Computed values

## Na2BaGeTe4 (I-42m)
HSE06 results
static relative permittivity: 13.4

## ThGe2 (Cmmm)
PBEsol results
bulk resistivity at room temperature: 39.6 μΩ cm